Ti6IrGe2 in P-62m, neutral Ti vacancy (13-fold site), 27-atom cell by r2SCAN → electronic DOS in a window of about ±0.4 eV centered on the Fermi energy 1.023 states/eV per atom
Y<sub>3</sub>NbFe<sub>8</sub> in Cm, No. 8, neutral yttrium vacancy (V<sub>Y</sub>) (next to 12 Fe, 3 Nb and 1 Y), 36-atom cell by PBEsol → electronic DOS in a window of about ±0.4 eV centered on the Fermi energy 0.985 states/eV per atom, electron spin polarization in an energy window around E<sub>F</sub> -11.76 %, total magnetic moment per cell 33.97 μ_B, maximum local spin moment 1.925 μ_B
TiSi<sub>2</sub> in P3<sub>2</sub>12, No. 153, silver substitutional on silicon (Ag<sub>Si</sub>), 1 in 18 by r2SCAN → lattice parameter a 4.736 Å, c-axis length 6.608 Å, mean dopant-site bond length (CN = 10) 2.730 Å, change in average atomic volume 2.037 %
Ga2AlAsSb2 in P1 by r2SCAN → optical absorption threshold at 10 per micron 1.822 eV, reflectance R at λ = 589 nm 40.22 %, refractive index at 589 nm 4.329, refractive index at 193 nm 0.978, extinction coefficient κ (λ = 193 nm) 2.482
Nb3S4 in P63/m, Br substituting for S (6-fold site), 1 in 16 by HSE06 → electronic DOS in a window of about ±0.4 eV centered on the Fermi energy 0.298 states/eV per atom
Au<sub>5</sub>Cu(110) slab in P4/mmm, No. 123, 8.1 Å film by AM05 → surface formation energy 1.44 J m-2
1T-PtS<sub>2</sub>, hafnium substitutional on platinum (Hf<sub>Pt</sub>), 1 in 9 by LDA (remark: doubtful: it includes the strain energy of another functional's geometry) → substitutional energy -2.72 eV
AgCd<sub>2</sub>AlSe<sub>4</sub>(100) slab in I-42m, No. 121, 9.0 Å film by HSE06 → computed minimum direct band gap 2.108 eV
CoAsTe(001) slab in P2<sub>1</sub>3, No. 198, 5.9 Å film by PBEsol → surface formation energy 0.93 J m-2
ZrSnS<sub>2</sub>Se<sub>2</sub> in C2/m, No. 12, bismuth substitutional on selenium (Bi<sub>Se</sub>) (next to 1 Sn and 2 Zr), 1 in 8 by HSE06+D3(BJ) → substitutional energy 1.40 eV
YScIrNi in F-43m, No. 216, neutral iridium-on-yttrium antisite (Ir<sub>Y</sub>), 32-atom cell, from the pure elements by PET-OMat-S (machine-learned potential) → E<sub>form</sub> 1.90 eV
USiSe in I4/mmm by LDA → computed band gap 0.00 eV